At the r2SCAN+U level, Mg4Mo2O9 in C2/c shows an effective density of valence states at 300 K of 8.1e+20 per cm³, a distance to the next valence band of its spin of 0.00 eV and a distance to the valence top of the other spin of 1.91 eV.
According to r2SCAN meta-GGA, tetragonal Ni9 Si1 Ti2 in P4/mmm has a permittivity at 633 nm (ε1) of -6.4 and a permittivity at 633 nm (ε2) of 35.
According to r2SCAN+U, rhombohedral Fe1 O24 P6 Ta3 in R3 has an effective density of valence states at 300 K of 1e+21 per cm³, a distance to the next valence band of its spin of 0.00 eV and a distance to the valence top of the other spin of 0.02 eV.
According to r2SCAN meta-GGA, tetragonal Au4 Ti1 Y1 in P4/mmm has a states at Fermi level with spin-orbit coupling of 0.39 per eV per atom.
According to r2SCAN+rVV10, C30H24MnN4O8 in P-1 has a mean Bader charge (N) of -1.36 e, a mean Bader charge (H) of 0.21 e, a mean Bader charge (Mn) of 1.56 e, a mean Bader charge (C) of 0.30 e and a mean Bader charge (O) of -1.28 e.
According to r2SCAN meta-GGA, orthorhombic Cr1 S4 Tm2 in Pca2_1 has a largest spin moment within a sphere without 4f moments of 3.42 μB, a mean spin splitting in the top 1 eV of filled states of 0.003 eV, a mean spin splitting in the bottom 1 eV of empty states of 0.007 eV and a best other order less best altermagnet of 0.8 meV per magnetic atom.
According to r2SCAN meta-GGA, monoclinic Al2 Ba1 P2 in P2_1/c has a gap slope with pressure of 16.1 meV/GPa, a calculated gap slope with log volume of -0.78 eV, a calculated least direct gap slope with log volume of -0.90 eV and a hydrostatic bulk modulus of 48.6 GPa.
At the r2SCAN+rVV10 shifted to the HSE06 gap level, triclinic C13H7Cl2N2O2 in P-1 shows a refractive index at 589 nm (at 50° from a) of 1.85, a refractive index at 589 nm (at 41° from a) of 2.25 and a refractive index at 589 nm (at 41° from b) of 2.40.
At the r2SCAN meta-GGA level, rhombohedral Al8 Mg1 Pd6 in R-3 shows an energy of formation of -0.78 eV per atom.
At the r2SCAN+rVV10 level, rhombohedral Au1 Sb2 Sr4 in R-3m shows a wavelength (dip in reflectance) of 580 nm and a reflectance (dip in reflectance) of 30 %.
According to r2SCAN meta-GGA, tetragonal Al1 Fe2 Ni9 in P4/mmm has a states at the Fermi level per eV per atom of its element (Fe 3d) of 0.17, a states at the Fermi level per eV per atom of its element (Ni 3d) of 0.51 and a states at the Fermi level per eV per atom of its element (Al 3p) of 0.17.
According to r2SCAN+SOC, triclinic Cr1 F2 O8 P2 V1 in P-1 has a magnetic anisotropy constant of 0.028 MJ/m³, a magnetic anisotropy energy of 0.028 meV per magnetic atom and a spin magnetisation of 0.21 T.